DFT results

## Ba₆N₃I₂Cl (P-3m1)
r2SCAN results
average volume per atom: 30.5 Å³ per atom

## NaScS₂ (R-3m)
r2SCAN+rVV10 results
average volume per atom: 19.7 Å³ per atom

## MgNi(CN)₂ (R-3m)
r2SCAN results
average volume per atom: 11.8 Å³ per atom

## Rb₂P₂S₆ (Immm)
r2SCAN+rVV10 results
average volume per atom: 26.6 Å³ per atom